First-principles data

With r2SCAN+U+rVV10, we obtain for monoclinic cesium chromium trichloride (C2/c) a bulk modulus K of 19 GPa.
Calculations on Ge2MgSm2 (P4/mbm, tetragonal) with HSE06 (remark: 4f levels left out) yield a calculated bandgap of 0.00 eV.
With r²SCAN, we obtain for LaMgGa2Al (I-4m2) a G-modulus of 44.3 GPa, a Young's modulus of 109 GPa, a Poisson's ratio ν of 0.24, a ρ$_{calc}$ of 5.12 g cm⁻³, a bulk modulus under hydrostatic loading of 68.8 GPa and a universal anisotropy factor A$_{U}$ of 0.14.
Calculations on monoclinic La$_{5}$P$_{6}$Y (C2/m) with r2SCAN+rVV10 yield an EFG V$_{zz}$ (Y) of -0.06 ×10²¹ V/m² and an yttrium electric field gradient (EFG) asymmetry parameter of 0.02.
Calculations on monoclinic C$_{11}$H$_{8}$Cl$_{2}$N$_{2}$OZn (C2/c) with r2SCAN+rVV10 yield an EFG V$_{zz}$ (N) of -6.18 ×10²¹ V/m², a nitrogen electric field gradient (EFG) asymmetry parameter of 0.07, an absolute value of the nuclear quadrupole coupling constant of nitrogen of 3.05 MHz, a highest N NQR frequency of 2.35 MHz, an EFG V$_{zz}$ (Zn) of -1.79 ×10²¹ V/m² and a zinc electric field gradient (EFG) asymmetry parameter of 0.68.
With r²SCAN, we obtain for monoclinic MgN$_{4}$Sc$_{2}$Ta (P2/m) a ρλ figure of merit along the worst transport axis of 21.1 ×10⁻¹⁶ Ω m².
With r²SCAN, we obtain for orthorhombic Ga$_{3}$Sr$_{3}$Zn$_{2}$ (Cmcm) an average atomic basin volume of strontium from Bader analysis of 21.0 Å³, an average atomic basin volume of zinc from Bader analysis of 23.9 Å³ and an average atomic basin volume of gallium from Bader analysis of 30.8 Å³.
With r2SCAN+SOC, we obtain for tetragonal AuCoLa$_{2}$N (P4/mmm) a magnetocrystalline anisotropy constant of 0.42 MJ/m³ and a MCA energy of 0.27 meV per magnetic atom.